Crystal	Case	Functional	Remark	Et − EV (-2/-3, ML MoS₂) [eV]	(-2/-3) CTL below the CBM of monolayer MoS₂ [eV]	Thermodynamic charge-state transition energy (-2/-3) measured from the valence band top of amorphous HfO₂ [eV]	Depth of the (-2/-3) defect level below the conduction band edge of amorphous HfO₂ [eV]
vacancy on a Mo site near the interface of amorphous HfO₂ on monolayer MoS₂	z = 3.0 Å into the ML MoS₂ from interface 1, site with 6 S nearest neighbours	HSE06+D3(BJ)	one site in one model; one charge is only metastable; the carrier is trapped on other atoms nearby; not converged with the cell's size; this method missed its lab check	2.14	-0.02	2.96	2.59